DFT results

With PBEsol on HSE06 geometries, we obtain for a H–Zn defect pair (H_i–Zn_Si) in Si (charge 0, spin 1/2, about C1 symmetry, nucleus: Si with 3 Si at 2.32 to 2.35 Å and 1 Zn at 2.39 Å, with the most spin) (remark: probably depends on the cell's size) a spin density integrated over the atom's Voronoi cell of 0.104 electrons.